We ran vdW-DF3-opt2 on the ordered Ga0.2Al0.8As(100) surface [I-4m2] (4.0 Å film) and found that its calculated Eg is 1.86 eV.
We ran HSE06 hybrid DFT on the VZrGe(001) surface [I4/mmm] (7.2 Å film) and found that its work function φ is 2.99 eV.
We ran optPBE-vdW on MgRhCu2 [P4/mmm] and found that its density of electronic states g(E) within roughly 0.4 eV on either side of the Fermi level is 0.510 states/eV per atom.
When HfFe2PbO6 [Pmn21] is calculated with r2SCAN meta-GGA (remark: not the ground state), the formation enthalpy is -2.08 eV per atom.
We ran MS-PBEl on the Al3PdMg3Ge2(10-10) surface [P-62m] (17.5 Å film) (remark: doubtful: it includes the strain energy of another functional's geometry) and found that its surface energy γ is 0.92 J m⁻².
When the MoTi4(101) surface [I4/m] (8.7 Å film) is calculated with HSE06 hybrid DFT, the calculated Eg is 0.00 eV.
When CuPdCa2P2 [P-6m2] is calculated with optB88-vdW, the density of electronic states g(E) within roughly 0.4 eV on either side of the Fermi level is 0.346 states/eV per atom.
When Y3ZrIr8 [Cm] is calculated with r2SCAN meta-GGA (remark: doubtful: the average over energy may be far from the value at the Fermi level itself, and can even change the other way), the density of electronic states g(E) within roughly 0.4 eV on either side of the Fermi level is 0.687 states/eV per atom.
When an In-for-Sn substitution (InSn) in SnPd2 [Pnma] (1 in 8) is calculated with r2SCAN+SOC, the density of electronic states g(E) within roughly 0.4 eV on either side of the Fermi level is 0.321 states/eV per atom.
We ran SOGGA on a Te-for-At substitution (TeAt) (site 1 of 2) in LaFAt2 [R3m] (1 in 14) (remark: doubtful: differences from other cells or methods may come from unequal k-meshes, smearings or other settings) and found that its largest atomic spin magnetic moment is 0.286 Bohr magnetons.
When Mg5CaSe6 [C2/m] is calculated with r2SCAN meta-GGA, the unit-cell edge length a is 6.804 angstrom, the b is 11.79 angstrom and the lattice parameter c is 6.800 angstrom.
When Ca4H3F5 [P-43m] is calculated with r2SCAN meta-GGA, the energy at which optical absorption first reaches 10 per micrometre is 5.737 eV, the reflectivity R(λ = 589 nm) is 5.717 %, the index of refraction n for 589 nm light is 1.629, the extinction coefficient k at 589 nm is 0.000, the index of refraction n for 193 nm light is 1.467 and the extinction coefficient k at 193 nm is 0.432.
We ran SevenNet-l3i5 (machine-learned potential) on Ni2LaMgAs2 [P-3m1] and found that its cell volume per atom is 17.5 Å^3/atom.
We ran DFT (PBEsol) on the (11-20) surface of B2PSb [R3m] (6.9 Å film) and found that its electron affinity is 4.81 eV.
We ran HSE06 hybrid DFT on the Al5Ni(110) surface [P4/mmm] (7.9 Å film) (remark: doubtful: it includes the strain energy of another functional's geometry) and found that its surface energy γ is 1.24 J m⁻².
We ran DFT (PBEsol) on a P-for-S substitution (PS) (next to 1 Li) in ThLi2K2S4 [C2/m] (1 in 16) and found that its total spin moment ms of the cell is 1 Bohr magnetons and its largest atomic spin magnetic moment is 0.425 Bohr magnetons.
We ran r2SCAN meta-GGA on Hf3Mg5 [P4/mmm] and found that its unit-cell edge length a is 3.131 angstrom, its lattice parameter c is 18.06 angstrom, its crystal density is 6.163 g/cm3, its average nearest-neighbor distance is 3.126 angstrom and its shortest interatomic contact is 3.117 angstrom.
When the Co3Ir2(110) surface [I4/mmm] (5.6 Å film) is calculated with DFT (PBEsol), the net magnetic moment μ is 0.98 μ_B/atom.
We ran r2SCAN meta-GGA on a (100) film of FeIr2Pt (about 8 Å thick, with Co for the outermost Fe) and found that its net magnetic moment μ is 0.82 μ_B/atom.
When RuCo3Ni2Si4 [P2/m] is calculated with MACE-MPA-0 (machine-learned potential) (remark: doubtful: the cell and its end members may not have kept one structure), the ΔE_mix vs. Pmma NiCo2Si2 and Pmma NiRu2Si2 is 3.591 meV per atom.
When PdRhScY [Imm2] is calculated with PET-MAD-S 1.6 (machine-learned potential), the cell volume per atom is 19.0 Å^3/atom.
When the ordered In0.25Al0.75As0.5Sb0.5(11-20) surface [R3m] (8.5 Å film) is calculated with r2SCAN+D3(BJ)-ATM, the surface energy γ is 0.72 J m⁻².
When CsTaP2O8 [C2/m] is calculated with SevenNet-l3i5 (machine-learned potential), the cell volume per atom is 17.8 Å^3/atom.
When the Bi2In6Co(10-10) surface [P-62m] (13.8 Å film) is calculated with HSE06 hybrid DFT (remark: doubtful: it includes the strain energy of another functional's geometry), the surface energy γ is 0.33 J m⁻².